At the HSE06 (relaxed in HSE06) level, an O vacancy in amorphous In2O3 (in cells of 150 atoms) (mean over sites) (remark: a learned potential made the glass; not checked against measurements; the RPA puts such levels lower in energy; only 11 of 24 sites gave a value; leaves out sites that trap nothing, so probably too deep for the whole film; some of its traps are shallow in r2SCAN, and may ionise in a larger cell) shows a transition level below conduction band (+2/0, with both charges kept at one site) of -0.72 eV.
At the HSE06 at r²SCAN's lattice level, a N–Al defect pair (N(i)–Al(Ga)) in alpha-gallium nitride (charge +3, C3v symmetry, local vibrational mode: the 2nd highest of 6, 2-fold degenerate) (remark: may lie within the host's longitudinal optical band) shows a harmonic wavenumber (72-site cell, one k-point) of 793 cm-1.
At the optB86b-vdW on r²SCAN geometries level, Zr on Si's site in WSi2 (I4/mmm) (remark: not checked against measurements; may not be converged with the cell's size) shows a solution energy (against bulk Zr and bulk Si) of 2.10 eV.
At the r²SCAN+rVV10 level, the reaction Si-Si + HCl → Si-Cl + H-Si of one molecule with one Si-Si bond in Si52N56H16 model of Si-rich a-SiN:H with 13% hydrogen content (lowest found in a search over such bonds) (remark: this method missed its lab check on reaction energies; the glass is a bond-switching model) shows a reaction energy (from the free gas and the empty glass, negative if favourable) of -0.99 eV.
At the r²SCAN ΔSCF on r²SCAN+rVV10 geometries level, a surface Ga atom (bonded to 3 As, and to S of the adsorbate; 0.2 Å below the adsorbate-free surface's top heavy atom) beside the adsorbed product of the step H2S → SH* + H* (H2S dissociates at a bond to H) on bare GaAs(110) (coverage 0.74 per nm²) (remark: its lab check passed, but had no case like this; its calibration, in a metal, may not carry over; the product may have lower forms) shows a core-level Ga 2p3/2 binding energy (from the vacuum level of the adsorbate-free surface, calibrated to one measured line) of 1121.75 eV.
According to optB88-vdW//rev-vdW-DF2, the decomposition of NbCl5* to NbCl4* + Cl* over silicon-terminated NbSi2(10-12) with preadsorbed iodine (5.2 atoms/nm²) (1.53 nm² cell) (remark: the same calculation in rev-vdW-DF2 missed its lab check on clean surfaces' barriers; any barrier to entering the layer is left out; only an estimate, as no saddle converged) has an energy of the transition state relative to the gas-phase reactant of -0.72 eV.
At the HSE06 hybrid DFT level, an O vacancy with added 2 H near the interface of amorphous SiO2 on amorphous InGaZnO4 (5.6 Å into the amorphous SiO2 from interface 2) (remark: one site in one model; the passivant doesn't stay bonded at the defect; includes a wider rearrangement of the stack; an unsure charge correction; its depth differs with its charge; not checked against measurements) shows a binding energy (positive if bound) relative to 2 free H atoms (Fermi level at the VBM of amorphous InGaZnO4) of 11.02 eV, a binding energy (positive if bound) relative to 2 free H atoms (Fermi level at mid-gap of amorphous InGaZnO4) of 8.40 eV and a binding energy (positive if bound) relative to 2 free H atoms (Fermi level at the CBM of amorphous InGaZnO4) of 5.14 eV.
At the PBEsol on rescaled r²SCAN geometries level, cleavage along a (111) plane doped with Ag at Ir sites in Ir (iridium) (Fm-3m, cubic) (3.91 Ag per nm² or 1 per 4 primitive cells of the plane, neutral cell, cut between atomic planes 2.22 Å apart) (remark: not checked against measurements) shows a relaxed work of separation (both faces together) of 4.60 J/m².
At the rev-vdW-DF2 level, the band of the rock of CH2 bonded to two C (the higher in wavenumber of 2 such; one mode per cell) at the reacting site after the step Ru(chd)(CO)3 → Ru(chd)(CO)2* + CO (chd = 1,3-cyclohexadiene) on β-Si3N4(0001) with 6.0 NH2 and 6.0 NH per nm² (1.5 nm² cell) (remark: such values missed their lab check in r2SCAN+rVV10; the product may have lower forms) shows a harmonic wavenumber of 1013 cm-1.
According to r²SCAN on HSE06 geometries, a Mg–C defect pair (Mg(Ga)–C(O)) in β-gallium(III) oxide (C2/m, monoclinic) (charge 0, spin 1/2, on the O site with 3 Ga at a mean 1.91 Å and the Ga site with 6 O at a mean 2.00 Å, about C1 symmetry, nucleus: Ga with 5 O at 1.97 to 2.08 Å and 1 C at 2.02 Å, 2.02 Å from the atom with the most spin) has a quadrupole coupling eQVzz/h of ⁶⁹Ga of -30.5 MHz and a net spin on the atom (in its Voronoi cell) of 0.006 electrons.
At the HISS level, an O vacancy near the interface of orthorhombic Hf0.5Zr0.5O2(100) on amorphous Al2O3 (3.9 Å into the amorphous Al2O3 from interface 2, at a site bonded to 3 Al) (remark: one site in one model; a metastable level in HSE06; not converged with the cell's size; the same calculation in HSE06 missed its lab check) shows a transition level above valence band of orthorhombic Hf0.5Zr0.5O2 (+1/0) of 4.20 eV.
At the TASK on r²SCAN geometries level, AlAs (F-43m) with Zn on 6.25% of the Al sites (1.4×10²¹ cm⁻³) (periodic array of neutral dopants, at the undoped r2SCAN lattice, no spin-orbit coupling) (remark: the same calculation in HSE06 missed its lab check) shows a calculated change in the band gap on doping (between the host-like band edges) of -0.060 eV.